Compound	Symmetry	Case	Functional	Isotropic surface stress f (tensile positive) [N/m]
As1 Co1 Ni1 O6 (10-10) surface	P-31c, no. 163	outermost layer CoO₂ (out of CoAsO₄), subsurface AsO₂ (out of CoAsO₄) and Ni₂O₄	DFT (r2SCAN)	0.0
B4 Ca5 Ni15 (0001) surface	P6₃/mmc, no. 194	outermost layer half a layer of Ni, subsurface Ca, 3 Ni, 2 B, Ca, 3 Ni, CaNi₂, 3 Ni, Ca, 2 B, 3 Ni, Ca, Ni, Ca, 3 Ni and 2 B	DFT (r2SCAN)	2.2
Ca1 Ir1 O6 Sc1 (10-12) surface	P-31c, no. 163	outermost layer O, subsurface O, O and O	DFT (r2SCAN)	0.1
Bi1 Ge1 S5 Sr2 (010) surface	Cmc2₁, no. 36	outermost layer S, subsurface S	r2SCAN+rVV10	-0.3
Al3 Fe4 Ge1 (100) surface	P4/mmm, no. 123	outermost layer half a layer of Fe, subsurface Al₃Ge	DFT (r2SCAN)	1.2
sperrylite (platinum diarsenide)	-	(111) surface, outermost layer 3 As, subsurface As	DFT (r2SCAN)	1.3
Mg2 Si10 Sr11 (001) surface	C2/m, no. 12	outermost layer half a layer of Sr, subsurface Si	DFT (r2SCAN)	0.3
Ir2 Mg1 Ru1 Y3 Zn2 (010) surface	Amm2, no. 38	outermost layer Y, subsurface Ir	DFT (r2SCAN)	1.0
Ag4 S5 Te1 (110) surface	I4/m, no. 87	outermost layer Ag, subsurface S, S, Ag and TeS	DFT (r2SCAN)	0.9
D019 Co₃Pt (10-11) surface	P6₃/mmc, no. 194	outermost layer 2 Co, subsurface CoPt	DFT (r2SCAN)	1.9
Heusler Ni₂ZrAl (100) surface	-	outermost layer half a layer of Ni, subsurface ZrAl	DFT (r2SCAN)	1.9
sodium diselenide (Na₂Se₂)	P6₃/mmc, no. 194	(10-11) surface, outermost layer half a layer of Na, subsurface Na and Se	r2SCAN+rVV10	0.1
Fe4 P12 U1 (110) surface	Im-3, no. 204	outermost layer half a layer of Fe₂P₂, subsurface 2 P	DFT (r2SCAN)	-0.7
fluorite-type AuGa₂ (110) surface	-	outermost layer AuGa₂, subsurface AuGa₂	DFT (r2SCAN)	1.9
As2 La1 Pd2 Y1 (10-10) surface	P-3m1, no. 164	outermost layer PdAs, subsurface LaY	DFT (r2SCAN)	1.1
Co1 Ir4 (110) surface	I4/m, no. 87	outermost layer half a layer of Co, subsurface Ir	DFT (r2SCAN)	1.8
CrV3Se6	P-1	(2-11) surface, ending in 3 Se over CrV3	DFT (r2SCAN)	1.2
Bi2 Fe1 Tb6 (10-10) surface	P-62m, no. 189	outermost layer Tb, subsurface Bi and Tb	r2SCAN+rVV10	0.0
CaSc3Rh4	R-3m	(10-11) surface, ending in half a plane of Ca over Rh	DFT (r2SCAN)	2.0
S6 Sc5 (10-1) surface	C2/m, no. 12	outermost layer S6 Sc5, subsurface S6 Sc5	DFT (r2SCAN)	1.5
NbS2	R-3m	(01-18) surface, ending in S (out of NbS2) over NbS (out of NbS2) and NbS2	r2SCAN+rVV10	-0.1
C3 Nb2 Ta1 (131) surface	C2/m, no. 12	outermost layer C3 Nb2 Ta1, subsurface C3 Nb2 Ta1	DFT (r2SCAN)	4.2
Ag1 Rb2 S4 V1 (001) surface	Fddd, no. 70	outermost layer Rb, subsurface 2 S	r2SCAN+rVV10	0.2
N5 Sc1 Ti4 (001) surface	Immm, no. 71	outermost layer half a layer of ScN, subsurface TiN	DFT (r2SCAN)	2.4